DFT results

| formula | case | functional | remark | desorption energy of the etch product [eV] |
|---|---|---|---|---|
| HfF<sub>4</sub> surface with (100) orientation | reaction Hf(OiPr)2* + 2 F* → Hf vacancy + HfF2(OiPr)2(g) at a top Hf atom (originally bonded to 6 F), 1.52 nm² cell | rev-vdW-DF2//r²SCAN+rVV10 | not checked against measurements; a state may be metastable | 3.41 |
| α-AlF<sub>3</sub>(01-12) with an added AlF<sub>3</sub> monomer | reaction Al(CH3CN)* + 3 F* → AlF3(CH3CN)(g) at the added Al atom (originally bonded to 5 F), 1.92 nm² cell | ωB97M-V//r²SCAN+rVV10 | not checked against measurements; a state may be metastable | 2.67 |
| fluorinated α-Al2O3(0001), with 10.2 F per nm² | reaction Al(THF)* + 3 F* → Al vacancy + AlF3(THF)(g) at a top Al atom (originally bonded to 3 F and 3 O), in a rebuilt form of the surface, 1.37 nm² cell | r²SCAN+rVV10 | not checked against measurements; the surface has many rebuilt forms, and lower ones may exist | 5.31 |